Computed values

Calculations on the dissociation of an isolated TiOBr2 molecule into TiOBr and Br⁻ upon capture of a free electron with r²SCAN-D4//ωB97X-D3(BJ) (remark: not checked against measurements) yield a 0 K thermochemical limit for the reaction of 0.78 eV.
With B2GP-PLYP-D3(BJ)//ωB97X-D3(BJ), we obtain for the gas-phase dissociative electron attachment e⁻ + MoO2(NMe2) → MoO2⁻ + NMe2 (remark: not checked against measurements) a 0 K thermochemical limit for the reaction of 2.14 eV.
Calculations on SeF⁺ formation from gas-phase SeOF (e⁻ + SeOF → SeF⁺ + O + 2e⁻) with PBE0-D3(BJ)//ωB97X-D3(BJ) (remark: not checked against measurements) yield a 0 K thermochemical limit for the reaction of 14.12 eV.
With B2GP-PLYP-D3(BJ)//ωB97X-D3(BJ), we obtain for the gas-phase dissociative ionization e⁻ + SnH2(tBu) → SnH2 + tBu⁺ + 2 e⁻ (remark: not checked against measurements) a 0 K thermochemical limit for the reaction of 8.07 eV.
With ωB97M-V//ωB97X-D3(BJ), we obtain for the gas-phase dissociative electron attachment e⁻ + AlCl(NMe2)2 → AlCl(NMe2) + NMe2⁻ (remark: not checked against measurements) a 0 K thermochemical limit for the reaction of 3.51 eV.
Calculations on the gas-phase dissociative electron attachment e⁻ + PtBr(CO)2 → PtBr(CO)⁻ + CO with r²SCAN-D4//ωB97X-D3(BJ) (remark: not checked against measurements) yield a 0 K thermochemical limit for the reaction of -2.22 eV.
With PBE0-D3(BJ)//ωB97X-D3(BJ), we obtain for the gas-phase dissociative electron attachment e⁻ + Rh(OMe) → Rh⁻ + OCH3 (remark: not checked against measurements; an atom's spin-orbit lowering may be too small) a 0 K thermochemical limit for the reaction of 1.46 eV.
Calculations on the gas-phase ion-pair process e⁻ + NbO(OH)2 → NbO(OH)⁺ + OH⁻ + e⁻ with B2GP-PLYP-D3(BJ)//ωB97X-D3(BJ) (remark: not checked against measurements) yield a 0 K thermochemical limit for the reaction of 10.85 eV.
With B2GP-PLYP-D3(BJ)//ωB97X-D3(BJ), we obtain for the dissociation of an isolated GaCl2(NSi2H6) molecule into GaCl(NSi2H6) and Cl⁻ upon capture of a free electron (remark: not checked against measurements) a 0 K thermochemical limit for the reaction of 0.74 eV.
With B2GP-PLYP-D3(BJ)//ωB97X-D3(BJ), we obtain for electron ionization of gaseous CoO with loss of a neutral oxygen atom to leave Co⁺ + 2e⁻ (remark: not checked against measurements; spin-contaminated) a 0 K thermochemical limit for the reaction of 10.78 eV.
With r²SCAN-D4//ωB97X-D3(BJ), we obtain for the gas-phase ion-pair process e⁻ + Ge(OH)4 → Ge(OH)3⁺ + OH⁻ + e⁻ (remark: not checked against measurements) a 0 K thermochemical limit for the reaction of 10.43 eV.
Calculations on MoCl2Br⁺ formation from gas-phase MoCl2Br2 (e⁻ + MoCl2Br2 → MoCl2Br⁺ + Br + 2e⁻) with CCSD(T)//ωB97X-D3(BJ) (remark: not checked against measurements; some of this molecule's thresholds have a large triples correction) yield a 0 K thermochemical limit for the reaction of 11.62 eV.